DFT results

According to r²SCAN, tetragonal BaLaO3OsScSi (#129) has a γ (most stable face and termination) of 0.54 J/m2 and a work function of the most stable termination of the lowest-energy surface of 1.95 eV. At the r²SCAN level, orthorhombic BaGeN3Sc4 (#63) shows a γ (most stable face and termination) of 0.17 J/m2 and a work function of the most stable termination of the lowest-energy surface of 2.14 eV. At the r²SCAN+rVV10 level, Ra5Sb4Te3 (P-3m1) shows a γ (most stable face and termination) of 0.43 J/m2. According to r²SCAN, orthorhombic Ba2N2O7Ti5 (#42) has a γ (most stable face and termination) of 0.46 J/m2 and a work function of the most stable termination of the lowest-energy surface of 0.83 eV. At the r²SCAN level, cubic Ca3O4Y (#221) shows a γ (most stable face and termination) of 0.61 J/m2 and a work function of the most stable termination of the lowest-energy surface of 2.97 eV. According to r²SCAN, tetragonal Al9Au2Ba3Pd (#129) has a γ (most stable face and termination) of 0.37 J/m2 and a work function of the most stable termination of the lowest-energy surface of 2.02 eV. According to r²SCAN, hexagonal C3Hf2Nb (#194) has a γ (most stable face and termination) of 2.27 J/m2 and a work function of the most stable termination of the lowest-energy surface of 4.03 eV. At the r²SCAN+rVV10 level, tetragonal BaSSbTh (#129) shows a γ (most stable face and termination) of 0.46 J/m2 and a work function of the most stable termination of the lowest-energy surface of 1.19 eV. At the r²SCAN level, hexagonal B18Hf8K (#191) shows a γ (most stable face and termination) of 0.65 J/m2 and a work function of the most stable termination of the lowest-energy surface of 2.30 eV. According to r²SCAN, orthorhombic BaGaN3ThTi (#63) has a γ (most stable face and termination) of 0.46 J/m2 and a work function of the most stable termination of the lowest-energy surface of 1.99 eV. According to r²SCAN+rVV10, BaLa4As2Se2S (I4/mmm) has a γ (most stable face and termination) of 0.52 J/m2. At the r²SCAN level, monoclinic HfN6Y5 (#12) shows a γ (most stable face and termination) of 1.22 J/m2 and a work function of the most stable termination of the lowest-energy surface of 1.82 eV. At the r²SCAN+rVV10 level, BaSr2La2YTe6 (R-3m) shows a γ (most stable face and termination) of 0.55 J/m2. At the r²SCAN+rVV10 level, tetragonal S2SrY (#129) shows a γ (most stable face and termination) of 0.55 J/m2 and a work function of the most stable termination of the lowest-energy surface of 1.43 eV. According to r²SCAN+rVV10, orthorhombic BaLaPd2 (#59) has a γ (most stable face and termination) of 0.38 J/m2 and a work function of the most stable termination of the lowest-energy surface of 2.02 eV. At the r²SCAN level, tetragonal Al3NdZn (#107) shows a γ (most stable face and termination) of 1.09 J/m2, a work function of the most stable termination of the lowest-energy surface of 4.05 eV and an Al fraction of the lowest-energy surface in top view of 68 %.